Calculated properties

We ran HSE06 ΔSCF on r²SCAN+rVV10 geometries on an O atom (in C11H19O2Ti; bonded to C and Ti) of the adsorbed product of the step O-Ti(C5Me5)(OMe)2* + H2O → O-Ti(C5Me5)(OH)(OMe)* + MeOH (earlier: Ti(C5Me5)(OMe)3 binds at O-H and loses OMe as MeOH) on OH-terminated anatase TiO2(001) (4.7 terminal OH nm⁻²) (adsorption density 0.78 nm⁻²) (remark: its lab check passed, but had no case like this; the real surface's full reconstruction is left out; the product may have lower forms) and found that its BE(O 1s) relative to E_vac of the surface prior to adsorption (single-line experimental calibration) is 536.92 eV and its oxygen 1s core-electron binding energy shift (ΔCEBE) from the same level in the substrate is 1.16 eV. When an O atom (in C6O6W; bonded to C; 4.7 Å above the adsorbate-free surface's top heavy atom) of reacted W(CO)6 (turned into C6H2NO6W (with NH2 from the slab, on Hf)) on aminated m-HfO2(001) (3.8 μ-NH2 nm⁻², 3.8 μ-OH nm⁻²) (adsorption density 0.95 nm⁻²) is calculated with HSE06 ΔSCF on r²SCAN+rVV10 geometries (remark: its lab check passed, but had no case like this; the surface is metastable, as it has a lower form; other products may be lower), the BE(O 1s) relative to E_vac of the surface prior to adsorption (single-line experimental calibration) is 537.20 eV and the oxygen 1s core-electron binding energy shift (ΔCEBE) from the same level in the substrate is 2.51 eV. We ran HSE06 ΔSCF on r²SCAN+rVV10 geometries on a surface O atom (bonded to H and Zn, and to Zn of the adsorbate; donating an H bond to O; 0.6 Å above the adsorbate-free surface's top heavy atom; one of 2 alike) beside reacted ZnEt2 (split into C2H5Zn (on O) and C2H5 (on Zn)) on hydroxylated wurtzite ZnO(0001), with 5.6 bridging OH per nm² (coverage 0.92 per nm²) (remark: its lab check passed, but had no case like this; the slab has an unscreened polarization field; the slab's own field lowers the top's lines by roughly 0.2 eV against the substrate's; other products may be lower) and found that its BE(O 1s) relative to E_vac of the surface prior to adsorption (single-line experimental calibration) is 534.27 eV and its oxygen 1s core-electron binding energy shift (ΔCEBE) from the same level in the substrate is 1.15 eV. When an O atom (in C4H10InO3; bonded to O and In; accepting an H bond from O) of the adsorbed product of the step O-InEt2* + O3 → O-InEt(OOOEt)* (earlier: InEt3 binds at O-H and loses Et as C2H6) on α-cristobalite SiO2(101) surface with 4.9 single silanol groups per nm² (adsorption density 0.61 nm⁻²) is calculated with r²SCAN ΔSCF on r²SCAN+rVV10 geometries (remark: its lab check passed, but had no case like this; the product may have lower forms), the BE(O 1s) relative to E_vac of the surface prior to adsorption (single-line experimental calibration) is 537.78 eV, the oxygen 1s core-electron binding energy shift (ΔCEBE) from the same level in the substrate is -0.20 eV, the initial-state O 1s chemical shift referenced to the substrate signal is 0.64 eV and the screening component of the substrate-referenced oxygen 1s binding-energy shift is -0.84 eV. When a surface O atom (bonded to H and Al, and to Zr of the adsorbate; 0.2 Å above the adsorbate-free surface's top heavy atom) beside reacted Zr(NMe2)4 (turned into C8H25N4Zr (with H from the slab, on O)) on amorphous Al2O3 surface at a coverage of 7.2 OH per nm² (adsorption density 0.45 nm⁻²) is calculated with PBEsol ΔSCF on r²SCAN+rVV10 geometries (remark: its lab check passed, but had no case like this; one small patch, and a learned potential made the glass; the surface is metastable, as it has a lower form; other products may be lower), the BE(O 1s) relative to E_vac of the surface prior to adsorption (single-line experimental calibration) is 537.05 eV and the oxygen 1s core-electron binding energy shift (ΔCEBE) from the same level in the substrate is 1.00 eV. When an O atom (bonded to H and C, and to Zr of the surface; donating an H bond to O) of intact adsorbed BuOH on hydroxylated monoclinic ZrO2(-111) surface (4.5 bridging OH/nm²) (adsorption density 0.75 nm⁻²) is calculated with HSE06 ΔSCF on r²SCAN+rVV10 geometries (remark: its lab check passed, but had no case like this; a bond of the surface opens), the BE(O 1s) relative to E_vac of the surface prior to adsorption (single-line experimental calibration) is 537.12 eV and the oxygen 1s core-electron binding energy shift (ΔCEBE) from the same level in the substrate is 2.49 eV. When an O atom (bonded to C, and to Ga of the surface) of intact adsorbed hexafluoroacetylacetone (enol) on bare GaN(10-10) (coverage 1.01 per nm²) is calculated with HSE06 ΔSCF on r²SCAN+rVV10 geometries (remark: its lab check passed, but had no case like this; at best metastable, as a reacted form is lower), the BE(O 1s) relative to E_vac of the surface prior to adsorption (single-line experimental calibration) is 537.12 eV. When an O atom (in HO2; bonded to O, and to Si of the surface) of the adsorbed product of the step NH2* + H2O2 → OOH* + NH3 on amorphous Si2N2O with 1.7 NH2, 3.4 OH and 3.4 NH per nm² (coverage 0.85 per nm²) is calculated with HSE06 ΔSCF on r²SCAN+rVV10 geometries (remark: its lab check passed, but had no case like this; one small patch, and a learned potential made the glass; the surface is metastable, as it has a lower form; the product may have lower forms; less sure, as electrons probably drifted into a level that the hole pulls down), the BE(O 1s) relative to E_vac of the surface prior to adsorption (single-line experimental calibration) is 538.37 eV and the oxygen 1s core-electron binding energy shift (ΔCEBE) from the same level in the substrate is 2.06 eV. We ran r²SCAN ΔSCF on an O atom (bonded to 1 Ti at 1.91 Å and 2 Zr at 2.01 to 2.13 Å; 2.5 Å from the defect's centre; 1.9 Å into the orthorhombic Hf0.5Zr0.5O2 from the electrode's outer plane that the polarization points away from) at interstitial O (1.5 Å into the orthorhombic Hf0.5Zr0.5O2 from the electrode's outer plane that the polarization points away from) in a stack of orthorhombic Hf0.5Zr0.5O2 between TiN(111) electrodes with 5.6 more O per nm² (remark: atoms' shifts narrowly missed their lab check; one small model of the interface; the oxide has a head-to-head domain wall; includes a wider rearrangement of the stack; atoms move off their sites; the oxide's binding energies are probably too high) and found that its O 1s core-electron binding energy (CEBE) from the Fermi level, with one-line calibration to experiment is 530.17 eV. When an O atom (bonded to O, and to Ga and In of the surface) of intact adsorbed O2 on clean (110) surface of In0.5Ga0.5As (adsorption density 0.69 nm⁻²) is calculated with r²SCAN ΔSCF on r²SCAN+rVV10 geometries (remark: its lab check passed, but had no case like this; the alloy is an ordered stand-in; a bond of the surface opens; less sure, as electrons probably drifted into a level that the hole pulls down), the BE(O 1s) relative to E_vac of the surface prior to adsorption (single-line experimental calibration) is 536.24 eV. When an O atom (bonded to C and Ti; one of 2 alike) of intact adsorbed Ti(OiPr)4 on clean C54-TiSi2(001) (adsorption density 0.64 nm⁻²) is calculated with RPBE ΔSCF on r²SCAN+rVV10 geometries (remark: its lab check passed, but had no case like this; the thin slab distorts; the surface is metastable, as it has a lower form), the E_B(O 1s) (E_F = 0, calibrated to one experimental line) is 530.76 eV. When an O atom (bonded to 6 Ti of the surface) of reacted Mo(CO)6 (split into C4MoO4 (on Ti), C (on Ti), O (on Ti) and CO (on Ti)) on clean Ti(0001) (adsorption density 0.84 nm⁻²) is calculated with RPBE ΔSCF on r²SCAN+rVV10 geometries (remark: its lab check passed, but had no case like this; other products may be lower), the E_B(O 1s) (E_F = 0, calibrated to one experimental line) is 531.82 eV. We ran r²SCAN ΔSCF on r²SCAN+rVV10 geometries on a surface O atom (bonded to Sn, and to Si of the adsorbate; accepting an H bond from O; level with the adsorbate-free surface's top heavy atom) beside the adsorbed product of the step O-H* + Si2Cl6 → O-Si(SiCl3)Cl2* + HCl (SiCl3 = trichlorosilyl) on hydroxylated SnO2(110) surface of rutile carrying 4.7 terminal plus 4.7 bridging OH per nm² (adsorption density 0.78 nm⁻²) (remark: its lab check passed, but had no case like this; the product may have lower forms) and found that its BE(O 1s) relative to E_vac of the surface prior to adsorption (single-line experimental calibration) is 536.30 eV, its oxygen 1s core-electron binding energy shift (ΔCEBE) from the same level in the substrate is 0.30 eV, its initial-state O 1s chemical shift referenced to the substrate signal is -0.31 eV and its screening component of the substrate-referenced oxygen 1s binding-energy shift is 0.61 eV. We ran LAK ΔSCF on r²SCAN geometries on an O atom (bonded to 2 Hf at 1.91 to 1.99 Å with an angle of 122°; 2.2 Å from the defect's centre; 2.3 Å into the amorphous HfO2 from the electrode's outer plane) at a Ti vacancy (in the electrode's outer plane) in a stack of amorphous HfO2 between Ti3AlC(001) electrodes (remark: atoms' shifts narrowly missed their lab check; one small model of the interface; the stack's own moments are left out; the oxide's binding energies are probably too high) and found that its O 1s core-electron binding energy (CEBE) from the Fermi level, with one-line calibration to experiment is 530.86 eV. We ran r²SCAN ΔSCF on r²SCAN+rVV10 geometries on an O atom (bonded to C; O-C 1.19 Å; one of 2 alike) of intact adsorbed dicobalt hexacarbonyl tert-butylacetylene on bare NiSi(010), in the setting Pnma, whose b is the shortest axis (coverage 0.44 per nm²) (remark: its lab check passed, but had no case like this; the thin slab distorts; the surface is metastable, as it has a lower form; partly dissociated, with a bond stretched by over 18%; a bond of the surface opens) and found that its E_B(O 1s) (E_F = 0, calibrated to one experimental line) is 530.76 eV. When the mean line of the regular O atoms 3 to 5.5 Å from the metal in the amorphous ZrO2 in a stack of Pt/a-ZrO2/Pt junction with (111)-oriented electrodes is calculated with PBEsol ΔSCF on r²SCAN geometries (remark: one small model of the interface; the oxide's binding energies are probably too high), the O 1s core-electron binding energy (CEBE) from the Fermi level, with one-line calibration to experiment is 529.35 eV.